First-principles data

Mn₃O₄ (#141) by optB86b-vdW → calculated E_gap 0.74 eV